DFT results

[DFT-LDA] Hf5Zn2Al [I4/mmm]: N(E) within ~0.2 eV of EF = 0.854 states/eV per atom
[DFT (PBEsol)] Mo5Nb2 [C2/m], under biaxial strain of -3% in the (001) plane: N(E) within ~0.2 eV of EF = 0.528 states/eV per atom, energy relative to the unstrained structure = 42.37 meV/atom, average in-plane normal stress (+ tensile, − compressive) = -14.76 GPa
[optB86b-vdW] Cu2Ag7 [P-31m], at 12 GPa: N(E) within ~0.2 eV of EF = 0.229 states/eV per atom
[r2SCAN meta-GGA] VNi5As [P4/mmm]: N(E) within ~0.2 eV of EF = 0.777 states/eV per atom, spin polarization ratio near the Fermi energy = 47.67 %, highest spin moment of any atom = 1.027 Bohr magnetons, orbital magnetic moment of the most magnetic element = 0.000 Bohr magnetons
[DFT (PBEsol)] Pd5SeY [P4/mmm], under uniaxial strain of +3% in the [001] direction: N(E) within ~0.2 eV of EF = 0.436 states/eV per atom, energy relative to the unstrained structure = 3.816 meV/atom, axial stress under uniaxial loading (tensile positive) = 2.778 GPa
[DFT-LDA] α-tantalum hemicarbide, under biaxial strain of -1.5% in the (10-10) plane: N(E) within ~0.2 eV of EF = 0.254 states/eV per atom
[DFT (PBEsol)] AlB4CrMn2 [Pmmm]: N(E) within ~0.2 eV of EF = 0.670 states/eV per atom, Voigt–Reuss–Hill shear modulus = 164.2 GPa, polycrystalline Young's modulus (Hill) = 399.2 GPa, ν_VRH = 0.216, isotropic aggregate VP = 8.818 km s⁻¹, vt (polycrystal) = 5.308 km s⁻¹
[r2SCAN meta-GGA] BaIrK2O5 [Immm], 4 GPa: N(E) within ~0.2 eV of EF = 0.616 states/eV per atom
[DFT-LDA] C3Hf4O [R-3m]: N(E) within ~0.2 eV of EF = 0.284 states/eV per atom
[DFT-LDA] FeNi3S4 [P-43m], +1% biaxial strain in the (001) plane: N(E) within ~0.2 eV of EF = 0.602 states/eV per atom, spin polarization ratio near the Fermi energy = 46.01 %, highest spin moment of any atom = 0.640 Bohr magnetons
[mBEEF] ZrNbGa [I4/mmm], +1% uniaxial strain along [110]: N(E) within ~0.2 eV of EF = 0.833 states/eV per atom
[HSE06 hybrid DFT] IrOSr6 [P-31m], under uniaxial strain of -0.8% in the [0001] direction: N(E) within ~0.2 eV of EF = 0.552 states/eV per atom, energy relative to the unstrained structure = 0.460 meV/atom, axial stress under uniaxial loading (tensile positive) = -0.494 GPa
[DFT-LDA] Fe3NiS6 [R-3]: N(E) within ~0.2 eV of EF = 1.010 states/eV per atom, spin polarization ratio near the Fermi energy = -31.35 %, highest spin moment of any atom = 0.632 Bohr magnetons
[DFT-LDA] zinc-blende GeSn: N(E) within ~0.2 eV of EF = 0.020 states/eV per atom, Voigt–Reuss–Hill shear modulus = 37.39 GPa, polycrystalline Young's modulus (Hill) = 91.70 GPa, relative energy E_rel (reference: P21 structure) = -89.04 meV/atom, ν_VRH = 0.226, empirical-model Hv = 5.645 GPa
[DFT (PBEsol)] GaNiO3 [P6_3/mmc]: N(E) within ~0.2 eV of EF = 0.256 states/eV per atom, spin polarization ratio near the Fermi energy = 98.53 %, highest spin moment of any atom = 0.744 Bohr magnetons
[HSE06 hybrid DFT] Au2Nb3V [P1]: N(E) within ~0.2 eV of EF = 0.493 states/eV per atom
[DFT (PBEsol)] LaY2Co4Ga2 [C2/m], +0.75% uniaxial strain along [001]: N(E) within ~0.2 eV of EF = 0.912 states/eV per atom, spin polarization ratio near the Fermi energy = -9.69 %, highest spin moment of any atom = 0.470 Bohr magnetons, energy relative to the unstrained structure = 0.209 meV/atom, axial stress under uniaxial loading (tensile positive) = 0.540 GPa
[rSCAN] iridium diboride [Pmmn]: N(E) within ~0.2 eV of EF = 0.261 states/eV per atom
[DFT (PBEsol)] Au2InNi [I4/mmm]: N(E) within ~0.2 eV of EF = 0.481 states/eV per atom, ⟨vF⟩ = 7.792 10⁵ m/s
[rMS-RPBEl] CoFe [C2/m], under biaxial strain of +3% in the (001) plane: N(E) within ~0.2 eV of EF = 1.014 states/eV per atom, ⟨vF⟩ = 2.477 10⁵ m/s, spin polarization ratio near the Fermi energy = -68.18 %, highest spin moment of any atom = 2.542 Bohr magnetons; vs expt.: unstrained CoFe (Pm-3m): ordered moment 2.9 μB (for Fe, ordered alloy, neutron diffraction and magnetometer)
[MVS] MoSe4Ta2Te2 [P3m1], under biaxial strain of +4.5% in the (0001) plane: N(E) within ~0.2 eV of EF = 0.675 states/eV per atom
[DFT (PBEsol)] Co2Mg4SrY [Amm2]: N(E) within ~0.2 eV of EF = 0.815 states/eV per atom
[SOGGA] TaMoNiAl [F-43m], -0.75% uniaxial strain along [001]: N(E) within ~0.2 eV of EF = 0.501 states/eV per atom, ⟨vF⟩ = 2.404 10⁵ m/s, energy relative to the unstrained structure = 0.521 meV/atom, axial stress under uniaxial loading (tensile positive) = -1.460 GPa
[DFT-LDA] C2Ge5SiSn2 [Cm], (001) in-plane biaxial strain of +2%, no out-of-plane cell relaxation: N(E) within ~0.2 eV of EF = 0.075 states/eV per atom
[r2SCAN+SOC] Pd7Al3 [C2/m], -0.8% biaxial strain in the (010) plane: N(E) within ~0.2 eV of EF = 0.291 states/eV per atom
[HSE06 hybrid DFT] Ta4FeIr3 [I4/mmm], on the lattice of Hf4FeIr3: N(E) within ~0.2 eV of EF = 0.670 states/eV per atom, spin polarization ratio near the Fermi energy = -4.10 %, highest spin moment of any atom = 2.741 Bohr magnetons
[r2SCAN meta-GGA] γ′-Ni3Ti (remark: doubtful: the average over energy may be far from the value at the Fermi level itself, and can even change the other way): N(E) within ~0.2 eV of EF = 0.398 states/eV per atom
[TM] Au3In2 [P-3m1], (10-10) in-plane biaxial strain of +1.6%, no out-of-plane cell relaxation: N(E) within ~0.2 eV of EF = 0.285 states/eV per atom
[r2SCAN meta-GGA] Bi2LaSi [P4/mmm] (remark: doubtful): N(E) within ~0.2 eV of EF = 0.627 states/eV per atom, ⟨vF⟩ = 6.925 10⁵ m/s
[DFT (PBEsol)] Au2In2Pd3 [C2/m], fixed Pd3Cu2In2 cell: N(E) within ~0.2 eV of EF = 0.317 states/eV per atom
[rMS-RPBEl] Hf4MoPb2W [P4/mmm], under biaxial strain of +2% in the (100) plane: N(E) within ~0.2 eV of EF = 0.500 states/eV per atom
[rVV10] CdSSeSn [Pmm2], 4 GPa: N(E) within ~0.2 eV of EF = 0.233 states/eV per atom